Simulation summary

LDA run on LiNiH3 (Pm-3m), N substituting for H, 1 in 24 (remark: doubtful: it includes the strain energy of another functional's geometry) finished: substitution energy = 1.89 eV
r2SCAN run on tetragonal Hf₃RuCu₂ intermetallic (P4/mmm, #123) finished: DOS within ~0.4 eV of EF = 0.771 states/eV per atom
GAM run on tetragonal PtNi₃Ge₂ (platinum nickel germanide) (P4mm, #99), gallium substituting for germanium (next to 5 Ni and 4 Pt), 1-in-8 replacement finished: DOS within ~0.4 eV of EF = 0.258 states/eV per atom
r2SCAN run on tetragonal Mg₂Au₃Bi intermetallic (P4/mmm, #123), (101)-oriented surface, 12.7 Å thick layer finished: workfunction = 3.79 eV
r2SCAN run on CaPd₂InGa intermetallic, slab model of the (100) surface, thickness t ≈ 9 Å (ordered-cell indices) finished: DOS within ~0.2 eV of EF = 0.470 states/eV per atom
HSE06 run on hexagonal CFeN₂(112̄0) surface (P6₃/mmc, #194), 6.1 Å thick layer (remark: not the ground state) finished: magnetic moment = 1.00 μB per atom
optB86b-vdW run on monoclinic Mg₆SSe₅ (C2/m, #12) (remark: doubtful: it includes the strain energy of another functional's geometry) finished: ΔEf = -1.36 eV per atom
revM06 run on chalcopyrite CuAlS2 (I-42d), Pt substituting for Al, 1 in 8 (remark: doubtful) finished: total spin magnetic moment of the cell = 1 μ_B
TM run on two-layer pseudowollastonite (CaO₃Si), indium substituting for calcium (site 2 of 2), 1-in-6 replacement finished: total spin magnetic moment of the cell = 0.998 μ_B, largest local magnetic moment (spin contribution) = 0.447 μ_B
r²SCAN+D3(BJ) run on CsK3Au2Sb2 (Pm), neutral Au-on-K antisite (site 3 of 3), 32-atom cell, from the pure elements finished: formation enthalpy = 0.95 eV
HISS run on Y4Pd2Ag (R-3m) finished: DOS within ~0.2 eV of EF = 0.555 states/eV per atom
PBEsol run on rhombohedral AgCu₃Al₃ intermetallic (R3m, #160), (112̄0)-oriented surface, 5.5 Å thick layer (remark: doubtful: the cells may differ in a second way, such as a distortion that only some of them made, so their differences needn't come from the stated change) finished: specific surface energy = 1.26 J/m^2
r2SCAN run on rhombohedral ZrTi₆SnSi₃ (zirconium titanium tin silicide) (R3m, #160) finished: mass density = 5.235 g cm⁻³, mean nearest-neighbour distance = 2.670 Å, a-axis length = 5.491 Å, lattice parameter c = 21.19 Å, avg. distance from Sn to its 10 NNs = 2.953 Å, avg. distance from Si to its 10 NNs = 2.791 Å
optB88-vdW run on tetragonal ScHfSb (scandium hafnium antimonide) (P4/nmm, #129) finished: DOS within ~0.4 eV of EF = 0.831 states/eV per atom
r²SCAN+D4 run on tetragonal As₄GaIn₄N (I4̄, #82) finished: ΔEf = -0.30 eV per atom
mBEEF run on orthorhombic ScZr₅Rh₆ intermetallic (Cmmm, #65), (010)-oriented surface, 20.7 Å thick layer finished: DOS within ~0.2 eV of EF = 0.759 states/eV per atom
HSE06 run on monoclinic Mg₂C₃ (magnesium carbide) (C2/m, #12), (010)-oriented surface, 11.6 Å thick layer finished: ionisation energy = 4.58 eV
PBEsol run on orthorhombic BaCO₃ (Ama2, #40), potassium substituting for barium, 12.5% K-doped finished: average distance from the dopant site to its 6 nearest neighbors = 2.849 Å, change in average atomic volume = 0.250 %
N12 run on NiSbTe (P213), (001) surface, 12.5 Å film finished: DOS within ~0.2 eV of EF = 0.522 states/eV per atom
HISS+SOC run on tetragonal InAl₄Sb₅ (indium aluminum antimonide) (I4̄m2, #119), (100)-oriented surface, 6.6 Å thick layer finished: E_vac − E_CBM = 4.70 eV
HSE06 run on tetragonal Cu₄ZrS₄ (copper zirconium sulfide) (I4̄2m, #121), (001)-oriented surface, 5.3 Å thick layer finished: E_vac − E_CBM = 3.53 eV
PBEsol run on cubic RhCu₇ intermetallic (Fm3̄m, #225), neutral copper vacancy (next to 10 Cu and 2 Rh), 32-atom supercell finished: DOS within ~0.4 eV of EF = 0.525 states/eV per atom
HSEsol run on MoP (P-6m2), F substituting for P, 12.5% F finished: DOS within ~0.4 eV of EF = 0.279 states/eV per atom
r²SCAN+D3(BJ) run on rhombohedral Al₈As₇P (R3, #146), neutral native phosphorus interstitial, 64-atom supercell finished: total spin magnetic moment of the cell = 1 μ_B, largest local magnetic moment (spin contribution) = 0.226 μ_B
r²SCAN+SOC run on tetragonal Ba₂Rh₃PdSb₄ (barium rhodium palladium antimonide) (P4̄m2, #115) finished: DOS within ~0.4 eV of EF = 0.606 states/eV per atom
HSE06 run on monoclinic Al₄AsPSb₂ (C2, #5) finished: atomic volume = 25.2 Å³ per atom
HSE06 run on tetragonal Rh₄Zn₂SnSi (rhodium zinc tin silicide) (P4/mmm, #123), bismuth substituting for tin, 1-in-4 replacement finished: substitution energy = 1.57 eV
r2SCAN run on NiFe, (110) film, about 9 Å thick ({100} on the underlying cubic axes) finished: DOS within ~0.2 eV of EF = 0.726 states/eV per atom, spin polarization near the Fermi level = -63.02 %, largest local magnetic moment (spin contribution) = 3.110 μ_B
r2SCAN run on V2O3 (R-3), Ti substituting for V (site 2 of 3), 6.25% Ti (remark: doubtful: it relaxed to a cell whose proportions differ from the given one's by over 8%) finished: DOS within ~0.4 eV of EF = 0.398 states/eV per atom, spin polarization near the Fermi level = 81.47 %, total spin magnetic moment of the cell = 23 μ_B, largest local magnetic moment (spin contribution) = 1.846 μ_B
r2SCAN run on triclinic Al₄As₄KO₂Rb₃ (P1, #1) finished: ΔEf = -1.33 eV per atom
r2SCAN run on tetragonal MnPd₅Si (manganese palladium silicide) (P4/mmm, #123), neutral manganese-on-silicon antisite defect, 28-atom cell, chemical potentials of the pure elements finished: formation enthalpy = 2.51 eV
HSE06 run on trigonal Sn₂PtSe₆ (tin platinum selenide) (P3̄1m, #162), free-standing 2D crystal, 4 monolayers finished: E_vac − E_CBM = 4.57 eV